Calculated properties

DD-PBE0 on HSE06 geometries run on monoclinic HfO₂ (P2₁/c), In_Hf-Sn_Hf associate, charge 0, spin 1/2, about C1 symmetry, nucleus: O with 2 Hf at 2.14 to 2.22 Å and 1 In at 2.22 Å, with the most spin (remark: a lower, rearranged state exists) finished: a_iso(¹⁷O) = -43.5 MHz, ¹⁷O dipolar hyperfine coupling T (A∥ = a_iso + 2T) = -121 MHz, ¹⁷O quadrupolar coupling constant CQ = -13.8 MHz, spin-up minus spin-down electron count in the atom's Voronoi cell = 0.818 electrons
PBEsol run on (OH + H)/AlN(101̄0) at full coverage (one OH atop each surface Al, one H atop each surface N), band of the torsion of OH bonded to Al (one mode per cell) at the reacting site after the step O-H* + SiMe3(NMe2) → O-SiMe3* + HNMe2, 0.9 nm² cell (remark: not checked against measurements; the product may have lower forms; less sure, as it couples to atoms that were held; rough, from few k-points) finished: absolute IR intensity A per cell (E ∥ surface, both directions summed) = 76 km/mol
CCSD(T)//ωB97X-D3(BJ) run on gas-phase ion-pair formation e⁻ + ZnCpMe → ZnCp⁺ + CH3⁻ + e⁻ (remark: not checked against measurements) finished: 0 K thermochemical threshold energy = 10.55 eV
HSE06 on r2SCAN geometries run on amorphous phase of In-Ga-Zn-O with 1:2:1 cation stoichiometry, O atom (bonded to 3 In at 2.07 to 2.12 Å), defect-free, quenched sample 6 (remark: such values missed their lab check; a learned potential made the glass) finished: ¹⁷O NMR quadrupolar coupling parameter C_Q = 5.18 MHz
HISS run on wurtzite GaN (P6₃mc), Cd_Ga-V_Ga associate, net spin 1 μB at charge +1 and 0 μB at charge 0 (remark: the same atoms are lower as another defect) finished: generalised configuration coordinate offset ΔQ between the +1 and 0 charge states = 1.92 amu^½ Å, largest single-atom relaxation between charge states +1 and 0 = 0.12 Å
r2SCAN run on amorphous phase of In-Ga-Zn-O with 5:1:6 cation stoichiometry, In atom (neighbours O at 2.15, 2.18, 2.20, 2.23 and 2.27 Å; H at 1.96 Å; nearest metal Zn at 3.01 Å; 1.96 Å from the defect) at an O vacancy holding one H (charge +1; as H on metal; the missing O was bonded to 3 In; nearest metals In at 2.1 Å, In at 2.3 Å, In at 2.5 Å, Zn at 3.4 Å and In at 3.5 Å) (remark: not checked against measurements; a learned potential made the glass; without the cell's charged background, about 0.2 eV higher per unit of positive charge; with the core hole its sign may differ) finished: ΔEB(In 1s, initial state) with respect to the pristine-film In average = 0.43 eV, initial-state chemical shift of the In 1s XPS binding energy from the same atom's defect-free value = 0.41 eV
HSE06 on r2SCAN geometries run on amorphous In-Ga-Zn oxide (In:Ga:Zn = 1:3:6), Zn atom (bonded to 3 O; to 4 O without the defect; 1.81 Å from the defect) at an O vacancy with one H 2.9 Å away (charge -1; as H on metal; the missing O was bonded to 1 Ga and 2 Zn; the metals nearest to the vacant site are Ga at 1.5 Å, Zn at 1.7 Å, Zn at 1.8 Å, Zn at 2.7 Å and Ga at 3.3 Å) (remark: such values missed their lab check; a learned potential made the glass; metals trap two of the electrons, and in HSE06 such forms are almost never as stable as charge +1) finished: QCC C_Q for Zn-67 = -35.4 MHz
r2SCAN on HSE06 geometries run on beta-Ga₂O₃, Fe_Ga-S_O associate, charge +2, spin 5/2, on the O site with 3 Ga at a mean 1.91 Å and the Ga site with 6 O at a mean 2.00 Å, about C1 symmetry, nucleus: S with 1 O at 1.67 Å, 2 Ga at 2.25 to 2.37 Å and 1 Fe at 2.63 Å, part of the defect, 2.63 Å from the atom with the most spin (remark: the isotropic part lacks core polarization) finished: ³³S hfcc a_iso = 15.2 MHz, ³³S axial hyperfine coupling constant b (where A∥ = a + 2b) = 1.77 MHz
r2SCAN run on zinc blende GaSb (F4̄3m), V_Ga-V_Sb associate, in its lowest form at each charge (remark: not checked against measurements) finished: lowest principal elastic dipole moment at charge 0 (positive sign: defect expands the lattice) = -2.6 eV, P2 (q = 0), elastic dipole tensor eigenvalue with P1 ≤ P2 ≤ P3 (positive for expansion) = 1.0 eV, maximum eigenvalue of the elastic dipole tensor Pij for q = 0 (positive = expansive) = 1.0 eV
RPBE run on carbon diffusion along the (101̄1)[12̄10] symmetric tilt grain boundary in hexagonal close-packed ruthenium (remark: the same calculation in r2SCAN missed its lab check) finished: carbon interstitial migration energy in the [12̄10] direction = 0.97 eV, carbon interstitial migration energy in the [101̄2̄] direction = 1.74 eV
ωB97M-V//r2SCAN+rVV10 run on hydroxylated α-Al₂O₃(0001) surface (15.3 bridging OH nm⁻²), reaction O-H* + V(NMe2)4 → O-V(NMe2)3* + HNMe2 (first ligand exchange), 1.37 nm² cell (remark: not checked against measurements) finished: adsorption energy before reaction (negative if bound) = -0.86 eV, reaction energy after desorption of the gaseous product, relative to the separated reactants = -0.80 eV, reaction energy ΔE, separated reactants → separated products, at the most favorable site found = -0.96 eV, energy change from separated reactants to products still adsorbed on the surface = -1.37 eV, desorption energy of the volatile product = 0.57 eV
r2SCAN run on V2N (P-31m), Na migration by the interstitial mechanism (remark: not checked against measurements) finished: activation energy for migration within the (001) plane = 0.94 eV, Em (3D) = 1.53 eV, formation energy of the highest transition state for Na migration, referenced to bulk Na = 8.14 eV
G0W0@ωB97X-D3(BJ)//ωB97X-D3(BJ) run on gaseous Mg(OH)(hfac), name: (hexafluoroacetylacetonato)(hydroxo)magnesium (remark: not checked against measurements) finished: EB of occupied level 2 (numbered from the HOMO, degenerate levels grouped) = 10.8 eV, EB of occupied level 3 (numbered from the HOMO, degenerate levels grouped) = 11.7 eV, EB of occupied level 4 (numbered from the HOMO, degenerate levels grouped) = 12.9 eV, EB of occupied level 5 (numbered from the HOMO, degenerate levels grouped) = 14.6 eV, EB of occupied level 6 (numbered from the HOMO, degenerate levels grouped) = 15.3 eV, EB of occupied level 7 (numbered from the HOMO, degenerate levels grouped) = 15.7 eV
r2SCAN run on near-interface Ga vacancy, Al₂SiO₅ on (0001) GaN, 3.5 Å into the GaN from interface 1, the Ga face, (0001), of GaN against Al2SiO5 (remark: one site in one model; a metastable level in HSE06; the defect moves or rebonds away from this site; includes a wider rearrangement of the stack; the same calculation in HSE06 missed its lab check) finished: defect transition level (+2/+1) above EV of GaN = 1.71 eV
RPBE//rev-vdW-DF2 run on *CoH(PF₃)₄ decomposition to *CoH(PF₃)₃ + *PF₃ over the Si-terminated (111) facet of CoSi₂ already covered by 4.7 I adatoms per nm², 1.49 nm² cell (remark: only an estimate, as no saddle converged; the reactant is unbound in this method, so this means little) finished: reaction barrier measured from the adsorbed reactant = 1.91 eV
r2SCAN run on amorphous phase of In-Ga-Zn-O with 1:1:2 cation stoichiometry, Zn atom (neighbours O at 1.85, 1.97 and 2.10 Å; H at 1.67 Å; nearest metal In at 3.03 Å; 1.67 Å from the defect) at an O vacancy holding one H (charge +1; as H on metal; the missing O was bonded to 2 In and 2 Zn; nearest metals Zn at 1.7 Å, In at 2.2 Å, In at 2.5 Å, Zn at 2.7 Å and Ga at 3.2 Å) (remark: not checked against measurements; a learned potential made the glass; without the cell's charged background, about 0.2 eV higher per unit of positive charge; with the core hole its sign may differ) finished: ΔEB(Zn 1s, initial state) with respect to the pristine-film Zn average = 0.96 eV, initial-state chemical shift of the Zn 1s XPS binding energy from the same atom's defect-free value = 0.83 eV
ωB97X-D3(BJ) run on bimolecular oxidative-addition reaction between Co(CH₂CHCH₂)(CO)₂(g) and HI(g) producing CoH(CH₂CHCH₂)I(CO)₂(g) finished: Hirshfeld charge of Co in the first reactant = -0.01 e, r(I-H) for the reacting bond of reactant 2 = 1.61 Å, Mayer's bond order for the reacting iodine-hydrogen bond in the second-listed reactant = 0.99, Hirshfeld atomic charge q(I) in the second reactant = -0.06 e
optB88-vdW//rev-vdW-DF2 run on SiH₃Cl on NbSi₂(101̄2) with Si termination and an Br precoverage of 6.5 per nm², 1.53 nm² cell (remark: a rough estimate, and no saddle; the path's top lies elsewhere) finished: barrier to passage of the molecule through the surface layer, measured from the gas phase = 0.53 eV
optB88-vdW//rev-vdW-DF2 run on WCl on Si-terminated tetragonal WSi₂(112) with 4.8 preadsorbed I atoms per nm², 1.24 nm² cell (remark: the same calculation in rev-vdW-DF2 missed its lab check on clean surfaces) finished: formation energy relative to W(s), HCl(g) and H₂(g) = -0.33 eV, coverage-induced change in adsorption energy from the clean surface (positive if weaker) = 0.78 eV
transition-state theory on r2SCAN+rVV10 run on amorphous Hf2Si2O5N2, reaction Hf-O + NH3 → Hf-NH2 + H-O of one molecule with one Hf-O bond, at one 2.03 Å bond picked as typical, with the attacked Hf bonded to 5 O and 1 N, and the leaving O to 1 Si and 2 Hf at angles of 84° and 131° to the bond (remark: not checked against measurements; a learned potential made the glass; other bonds change too; the search is unsure in glasses with a metal; the attacked bond doesn't fully break; no tunnelling or back reaction) finished: log10 of the reaction rate per bond in s⁻¹ at 400 °C, in equilibrium with the gas at 1 bar = -9.9, log10 of the reaction rate per bond in s⁻¹ at 900 °C, in equilibrium with the gas at 1 bar = -3.6
LAK on r2SCAN+rVV10 geometries run on 2H-MoTe2 (P63/mmc) with Tc on 4.17% of the Mo sites (5.4×10²⁰ cm⁻³), bulk layered crystal, periodic array of neutral dopants, at the undoped r2SCAN+rVV10 lattice, site symmetry mm2, no spin-orbit coupling (remark: not checked against measurements; another form is close in energy, and other methods may prefer it) finished: doping-induced valence band edge shift (aligned at the host cores) = -0.029 eV, fraction of spectral weight preserved at the valence band edge = 92 %, Tc contribution to the valence band maximum = 4.9 %, VB edge exchange splitting (minority spin minus majority spin) = 0.055 eV, change in CBM energy due to doping, with the host atom cores as reference = -0.027 eV, CBM spectral weight = 83 %
HSE06 ΔSCF on r2SCAN+rVV10 geometries run on hydroxylated α-cristobalite SiO₂(101) (single silanols, 4.9 OH/nm²), C atom (in a molecule with no bond to the surface; bonded to 3 H and C; one of 3 alike) of intact adsorbed tBuNH2, coverage 0.61 per nm² (remark: its lab check passed, but had no case like this) finished: C 1s BE (vs. E_vac of the adsorbate-free surface, one-point calibration to experiment) = 290.43 eV
PBEsol run on Co (P6₃/mmc), cleavage along a (0001) plane decorated with B interstitials, 4.78 B per nm² or 1 per 4 primitive cells of the plane, neutral cell, cut between atomic planes 1.98 Å apart finished: max. atomic magnetic moment (rigid opening displacement δ = 0.25 Å) = 1.75 Bohr magnetons, max. atomic magnetic moment (rigid opening displacement δ = 0.45 Å) = 1.77 Bohr magnetons, max. atomic magnetic moment (rigid opening displacement δ = 0.58 Å) = 1.78 Bohr magnetons, max. atomic magnetic moment (rigid opening displacement δ = 0.65 Å) = 1.79 Bohr magnetons, max. atomic magnetic moment (rigid opening displacement δ = 0.9 Å) = 1.81 Bohr magnetons, max. atomic magnetic moment (rigid opening displacement δ = 1.4 Å) = 1.84 Bohr magnetons
HSE06 on r2SCAN geometries run on amorphous In-Ga mixed oxide with a molar In-to-Ga ratio of 1:5, Ga atom (bonded to 4 O; 3.77 Å from the defect) at interstitial H (charge -1; as H on metal; nearest metals In at 1.8 Å, Ga at 2.5 Å, Ga at 2.7 Å, Ga at 2.9 Å and Ga at 3.0 Å) (remark: such values missed their lab check; a learned potential made the glass; usually not the lowest form at this charge) finished: ⁷¹Ga quadrupolar coupling constant C_Q = -16.3 MHz